Computed values

formula, functional, separation work [J/m²], minimum interfacial distance [angstrom], interface dipole potential step ΔV [eV]
"RuAs2(010) [Pnnm]/Ge(110) [Fd-3m] stack, coincidence cell 2", r2SCAN+rVV10, 2.04, 2.44, 0.0457